crystal, case, functional, calculated thin-slab band gap including surface states before the reaction [eV], vacuum-aligned highest occupied eigenvalue of the initial slab [eV], E_LUMO − E_vac of the slab before reaction [eV], "calculated E_gap (thin slab, incl. surface states, TS) [eV]", calculated post-reaction bandgap of the thin slab with surface states included and any volatile product desorbed [eV], ε_HOMO of the product slab relative to the vacuum level after removal of any volatile product [eV]
α-cristobalite SiO2(101) slab with 4.9 single Si–OH groups per square nanometer of surface, "reaction O-AlMe(OiPr)* + H2O → O-AlMe(OH)* + iPrOH (co-reactant's ligand exchange; following O-H* + AlMe2(OiPr) → O-AlMe(OiPr)* + CH4; the grafted Al is bonded to one O and one OH of the surface), cell area 1.63 nm²", HSE06-D3(BJ)//r2SCAN+rVV10, 6.22, -7.50, -1.28, 6.77, 6.48, -8.12